When CaTcO4 (space group I41/a, #88) is calculated with r²SCAN, the antiferromagnetic-to-paramagnetic transition temperature is 31 K, the MFA critical temperature Tc is 49 K, the TCW is -46 K, the width of the magnon spectrum is 29 meV, the maximum magnon velocity is 11 km s⁻¹ and the slowest magnon speed is 6.6 km s⁻¹.
We ran r2SCAN+U on CsMn(CO3)2 (space group P-1) and found that its antiferromagnetic-to-paramagnetic transition temperature is 30 K, its MFA critical temperature Tc is 67 K, its TCW is 1.8 K, its width of the magnon spectrum is 13 meV and its maximum magnon velocity is 3.6 km s⁻¹.